Simulation summary

Within DFT-r2SCAN, Sn incorporated on the As sublattice in As2 La6 P3 Se1 [P1̄] (1/6 substitution) is found to have a substitutional energy of 2.5 eV.

Bi1 Br1 I1 La1 O2 [Imm2] was studied in HSE06+D3, where its median of the optical transition energies equals 7.237 eV and its ΔE_mix vs. P4mm LaBiO₂I₂ and P4mm LaBiO₂Br₂ equals 4.521 meV per atom.

Within DFT-PBEsol, Pb incorporated on the In sublattice in intermetallic Ba₄ZnIn₂ [I4/mmm] (1/8 substitution) is found to have a density of electronic states g(E) within roughly 0.4 eV on either side of the Fermi level of 0.895 states/eV per atom.

Within HISS, a neutral S vacancy in a sheet of Ga2TeS (48-atom cell) (remark: doubtful) is found to have an EA of 4.0 eV.

Within DFT (LDA), the (100) face of intermetallic Y₃Pd [Pnma] (10.4 Å slab) is found to have a work function φ of 2.0 eV.

CaLa5 [P4/mmm] was studied in DFT-r2SCAN, where its unit-cell edge length a equals 3.754 angstrom, its cell length c equals 16.21 angstrom, its ρ equals 5.343 g/cm^3, its mean distance to the closest neighbouring atom equals 3.677 angstrom and its minimum distance between any two atoms equals 3.638 angstrom.

CsYbS2 [R-3m] was studied in PBE0 (remark: 4f levels left out), where its calculated largest E_g near the Fermi energy equals 3.722 eV and its calculated E_LUMO − E_HOMO equals 3.722 eV.

Within DFT-HSE06, Zn incorporated on the Pt sublattice in intermetallic WPt₄ [C2/m] (1/24 substitution) is found to have a density of electronic states g(E) within roughly 0.4 eV on either side of the Fermi level of 0.500 states/eV per atom.

Within DFT-HSE06, Pt incorporated on the Ru sublattice (site 5 of 5) in intermetallic RuIr [Cm] (1/15 substitution) is found to have a density of electronic states g(E) within roughly 0.4 eV on either side of the Fermi level of 0.762 states/eV per atom.

Within DFT-PBEsol, a neutral Te monovacancy in F1 La1 O4 Te1 [C2/m] (28-atom supercell) is found to have a calculated E_LUMO − E_HOMO of 0.512 eV.

Within DFT-HSE06, S substituting for F in RbCl2F [Cm] (1 in 9) (remark: doubtful: it relaxed to a cell whose proportions differ from the given one's by over 8%) is found to have a calculated largest E_g near the Fermi energy of 2.021 eV, a calculated E_LUMO − E_HOMO of 1.486 eV, a total magnetic moment per cell of 1 μ_B and a largest local spin magnetic moment μ_spin of 0.400 μ_B.

The (100) face of rubidium strontium chloride RbSrCl₃ [Pnma] (7.9 Å slab) was studied in DFT-r2SCAN, where its E_surf equals 0.3 J/m².

Within DFT-r2SCAN, the (001) face of intermetallic CoPd₂ [Immm] (8.1 Å slab) is found to have a net magnetization of 1.0 μ_B/atom.

Within DFT-HSE06, Ag incorporated on the Au sublattice (next to 6 Au, 6 La and 2 Sr) in intermetallic SrLa₅Au₆ [C2/m] (1/18 substitution) is found to have a substitutional energy of 1.0 eV.

P incorporated on the S sublattice in Ac2 H4 S1 [R3̄m] (1/7 substitution) was studied in TM, where its calculated largest E_g near the Fermi energy equals 2.407 eV and its calculated E_LUMO − E_HOMO equals 0.333 eV.

Al incorporated on the Pb sublattice (site 2 of 2) in lead titanium tin oxide Pb₂TiSnO₆ [R3] (1/8 substitution) was studied in DFT-r2SCAN, where its unit-cell edge length a equals 5.298 angstrom and its cell length c equals 20.17 angstrom.

Te substituting for Br in Ca4N2BrI [R-3m] (1 in 4) was studied in DFT-r2SCAN, where its unit-cell edge length a equals 3.772 angstrom, its cell length c equals 42.54 angstrom, its ⟨d⟩ from the doped site to its 6 NNs equals 3.106 angstrom and its ΔV_atom/V_atom equals 1.339 %.

Within DFT-HSE06, the (001) face of tetratantalum hafnium pentacarbide (HfTa₄C₅) [I4/m] (8.9 Å slab) (remark: doubtful: it includes the strain energy of another functional's geometry) is found to have an E_surf of 1.7 J/m².

Within SevenNet-0 (machine-learned potential), intermetallic Ba₂Mg₅Ag₅ [Pmmm] is found to have a cell volume per atom of 25 Å³ per atom.

intermetallic Y₂Ni₂Sn [P4/mbm] was studied in DFT-r2SCAN, where its unit-cell edge length a equals 7.358 angstrom, its cell length c equals 3.650 angstrom, its ρ equals 6.956 g/cm^3, its mean distance to the closest neighbouring atom equals 2.697 angstrom and its minimum distance between any two atoms equals 2.461 angstrom.

The (110) face of barium palladium sulfide BaPdS₂ [Cmcm] (11.3 Å slab) was studied in DFT-r2SCAN, where its calculated energy band gap equals 0.6 eV.

Within GW (G0W0 from r²SCAN), Mg substituting for As in AsOF [P21/c] (1 in 8) (remark: doubtful) is found to have a calculated largest E_g near the Fermi energy of 3.227 eV.

Within DFT-HSE06, the (100) face of intermetallic HfPt₈ [I4/mmm] (8.4 Å slab) (remark: doubtful: it includes the strain energy of another functional's geometry) is found to have an E_surf of 2.2 J/m².

intermetallic WIr₂Al [P4/mmm] was studied in HSE12s+SOC, where its calculated energy band gap equals 0.0 eV.

Within DFT-PBEsol, Hg3STe2 [I-4m2] is found to have a K_0 of 47 GPa.

Within MS0, a neutral Pt monovacancy in intermetallic BaPtGa₃ [I4mm] (supercell size: 25 atoms, reference: pure elements) (remark: doubtful: it includes the strain energy of another functional's geometry) is found to have a ΔE_f of 2.3 eV.

Within DFT-r2SCAN, a neutral C monovacancy (next to 2 Mo, 2 Ta and 2 W) in tantalum tungsten molybdenum carbide TaW₂Mo₃C₃ [Cm] (supercell size: 27 atoms, reference: pure elements) (remark: doubtful: it includes the strain energy of another functional's geometry) is found to have a ΔE_f of 1.1 eV.

Within MACE-MPA-0 (machine-learned potential), intermetallic CoPt₅Cu₄ [P4/mmm] is found to have an E_f of -0.1 eV per atom.

Within r²SCAN+D3(BJ), Ga2 In1 Se2 Te1 [Cm] is found to have a cell volume per atom of 28 Å³ per atom.

Within DFT-r2SCAN, the (010) face of intermetallic ScPtGa [Pnma] (4.3 Å slab) is found to have a calculated energy band gap of 0.0 eV.

the hafnium copper carbide Hf₃CuC [Cmcm] was studied in PET-OMAD-S (machine-learned potential), where its isotropic shear modulus μ (Hill approximation) equals 65.01 GPa, its VRH-averaged elastic modulus E equals 168.5 GPa, its Poisson's ratio from the Hill-averaged bulk and shear moduli equals 0.296, its polycrystalline P-wave velocity equals 4.219 km s⁻¹, its polycrystalline shear wave velocity equals 2.272 km s⁻¹ and its elastic-constant Debye temperature T_D equals 299.0 K.

La3NbO7 [C2221] was studied in DFT (LDA), where its calculated largest E_g near the Fermi energy equals 2.990 eV and its calculated E_LUMO − E_HOMO equals 2.990 eV. Experimentally, La3NbO7 (phase not stated) has a band gap of 3.9 eV (powder).